A rhodium-for-carbon substitution (RhC) in 4H-silicon carbide (defects of charge +1 on quasi-cubic C sites of the 4H lattice, mean over crystal directions, ignoring scattering by free carriers) was studied in HSE06 (partly with r²SCAN force constants) + T-matrix and Boltzmann transport (remark: the same calculation in r2SCAN missed its lab check on dopants that give free carriers; the defect's scattering is probably a little low; rough, as it's largely extrapolated to long waves; from a small supercell, whose images affect the defect strongly), where its phononic thermal conductivity at 300 K with 1 × 10²¹ defects per cubic centimetre equals 47.3 W/(m K).

Within PBEsol (partly with r²SCAN force constants) + T-matrix and Boltzmann transport, interstitial Mg in zinc-blende AlAs (F-43m) (charge +2, no free-carrier scattering, 1e20 defects/cm³) (remark: the same calculation in r2SCAN missed its lab check on dopants that give free carriers; the defect's scattering is probably a little low) is found to have a lattice thermal conductivity at 300 K with defect scattering from force-constant changes only (defect mass neglected) of 43.4 W/(m K).

A carbon-for-boron substitution (CB) in cubic BN (boron nitride) (F-43m) ([defect] = 1×10²⁰ cm⁻³, q = +1, ignoring scattering from mobile carriers) was studied in r²SCAN + T-matrix and Boltzmann transport (remark: this method missed its lab check on dopants that give free carriers; the defect's scattering is probably a little low), where its lattice thermal conductivity at 300 K with a boundary scattering length of 20 nm equals 66.0 W/(m K), its lattice thermal conductivity at 300 K with a boundary scattering length of 100 nm equals 206 W/(m K) and its lattice thermal conductivity at 300 K with a boundary scattering length of 1000 nm equals 499 W/(m K).

Within PBEsol (partly with r²SCAN force constants) + T-matrix and Boltzmann transport, As on O's site in β-Ga2O3 (C2/m) (threefold (two tetrahedral Ga neighbors) O site, charge -1, As relaxed off the site, no free-carrier scattering, averaged over directions) (remark: the same calculation in r2SCAN missed its lab check on dopants that give free carriers; the defect's scattering is probably a little low) is found to have a lattice contribution to the thermal conductivity at 300 K with 1 × 10¹⁷ defects per cm³ of 17.0 W/(m K), a lattice thermal conductivity (LTC) with 1 × 10^18 defects/cm^3 at T = 300 K of 16.9 W/(m K), a kL (300 K, defect conc. 1e19 cm⁻³) of 16.3 W/(m K), a phononic thermal conductivity at 300 K with 1 × 10²⁰ defects per cubic centimeter of 12.7 W/(m K) and a phononic thermal conductivity at 300 K with 1 × 10²¹ defects per cubic centimetre of 6.47 W/(m K).

Within PBEsol (partly with r²SCAN force constants) + T-matrix and Boltzmann transport, Pb on Al's site in wurtzite AlN (P63mc) (charge -1, no free-carrier scattering, 1e20 defects/cm³) (remark: the same calculation in r2SCAN missed its lab check on dopants that give free carriers; the defect's scattering is probably a little low) is found to have a κL (⊥ c, 300 K) of 82.2 W/(m K) and a lattice contribution to the thermal conductivity in the c direction at 300 K of 89.9 W/(m K).

An interstitial lithium atom (Li_i) in diamond cubic silicon ([defect] = 1×10²⁰ cm⁻³, q = +1, ignoring scattering from mobile carriers) was studied in r²SCAN + T-matrix and Boltzmann transport (remark: this method missed its lab check on dopants that give free carriers), where its lattice thermal conductivity at 300 K with a boundary scattering length of 20 nm equals 15.3 W/(m K), its lattice thermal conductivity at 300 K with a boundary scattering length of 100 nm equals 36.1 W/(m K) and its lattice thermal conductivity at 300 K with a boundary scattering length of 1000 nm equals 73.1 W/(m K).

A carbon-for-oxygen substitution (CO) in c-indium oxide (1 × 10²⁰ cm⁻³ defects in the -1 charge state, 1 unpaired electron each, excluding scattering by free carriers) was studied in r²SCAN + T-matrix and Boltzmann transport (remark: this method missed its lab check on dopants that give free carriers; the defect's scattering is probably a little low; leaves out scattering by the defect's spin or reorientation; the change in the bonds probably reaches beyond the atoms calculated), where its phonon thermal conductivity at 300 K with defect-induced force-constant changes but no mass difference equals 12.1 W/(m K).

Within HSE06 (partly with r²SCAN force constants) + T-matrix and Boltzmann transport, a chlorine-for-phosphorus substitution (ClP) in zinc-blende indium phosphide ([defect] = 1×10²⁰ cm⁻³, q = +2, ignoring scattering from mobile carriers) (remark: the same calculation in r2SCAN missed its lab check on dopants that give free carriers) is found to have a lattice thermal conductivity at 300 K with defect scattering from the mass difference only of 71.4 W/(m K).